With PET-OMat-S (machine-learned potential), we obtain for rhombohedral LaNiZnGa (No. 160) a frequency of the lowest Γ-point optical mode (negative values denote imaginary frequencies) of 90.21 cm-1. With HSE06, we obtain for trigonal CsPdO6I (No. 149) a frequency of the lowest Γ-point optical mode (negative values denote imaginary frequencies) of 49.87 cm-1. Calculations on half-Heusler MgCuSb (F-43m) (on the lattice of MgRhSb) with PET-OMat-S (machine-learned potential) yield a frequency of the lowest Γ-point optical mode (negative values denote imaginary frequencies) of 153.3 cm-1. With rVV10, we obtain for monoclinic Sn3O4 (No. 14) (+2% uniaxial strain along [001]) a frequency of the lowest Γ-point optical mode (negative values denote imaginary frequencies) of 71.40 cm-1. With Stillinger-Weber (force field), we obtain for orthorhombic Zn3Se2Te (No. 44) a frequency of the lowest Γ-point optical mode (negative values denote imaginary frequencies) of 89.81 cm-1. With r2SCAN, we obtain for tetragonal Al4NPAs2 (No. 111) (+2% biaxial strain in the (001) plane) a frequency of the lowest Γ-point optical mode (negative values denote imaginary frequencies) of 121.2 cm-1. Calculations on trigonal SiC (No. 156) (-3% uniaxial strain along [11-20]) with HSE06 yield a frequency of the lowest Γ-point optical mode (negative values denote imaginary frequencies) of 167.7 cm-1. With PET-OMat-S (machine-learned potential), we obtain for hexagonal LaSH (No. 187) a frequency of the lowest Γ-point optical mode (negative values denote imaginary frequencies) of 192.1 cm-1.